Calculated properties

Q: What does DFT-PBEsol give for Mg substituting for Ti (10-fold site) in Ti3Co5 (space group Cmmm) (1 in 12)?
A: The ΔE_sub is 1.80 eV.

Task: estimate the hybrid DFT (HSE06) result for the (11-20) surface of CoAuIn3 (space group P3m1) (4.5 Å film) (remark: doubtful: it includes the strain energy of another functional's geometry).
Answer: surface energy γ 0.86 J m-2

Task: estimate the DFT-PBEsol result for the CrCo5Al4 (110) surface (space group P4/mmm, No. 123) (film 4.0 angstroms in thickness).
Answer: electron work function 4.83 eV

Q: What does DFT (r2SCAN) give for the point defect Ga_Zn in ilmenite-type zinc metasilicate (1 of 8 replaced) (remark: doubtful)?
A: The maximum spin magnetic moment on a single atom is 0.240 μ_B.

Q: What does DFT-PBEsol give for the point defect V_Al⁰ (next to 9 Al and 3 Zn) in Zn2Ga3Al6 (space group R-3m, No. 166) (44 atoms/cell)?
A: The mean density of states in a window of roughly ±0.4 eV centred on EF is 0.384 states/eV per atom.

Q: What does hybrid DFT (HSE06) give for the (100) surface of LaCuNiGe2 (space group P4/nmm) (4.2 Å film)?
A: The mean density of states in a window of roughly ±0.2 eV centred on EF is 0.322 states/eV per atom.

Task: estimate the DFT (r2SCAN) result for the CaMgGe (001) surface (space group Pnma, No. 62) (film 16.6 angstroms in thickness).
Answer: computed bandgap energy 0.28 eV

Q: What does HSEsol give for the double perovskite In2MnNiO6 (010) surface (film 8.0 angstroms in thickness)?
A: The ionization potential is 7.28 eV.

Q: What does PET-OMAD-S (machine-learned potential) give for the (100) surface of PtSnTe (space group Pca21) (9.7 Å film)?
A: The surface energy γ is 0.83 J m-2.

Q: What does DSH give for the point defect Cd_Zn in Mg5ZnO6 (space group P4/mmm, No. 123) (1 of 4 replaced)?
A: The computed max. energy gap near EF is 5.875 eV and the computed HOMO-LUMO gap is 5.875 eV.

Task: estimate the N12 result for Pb4Sn4S4Te3Se (space group Cm, No. 8).
Answer: hole effective mass (harmonic mean over directions) 0.141 m0

Task: estimate the DFT (LDA) result for a (10-10) slab of MgSc2B6 (~14 Å thick ({11-20} of the parent hexagonal lattice)).
Answer: mean density of states in a window of roughly ±0.2 eV centred on EF 0.240 states/eV per atom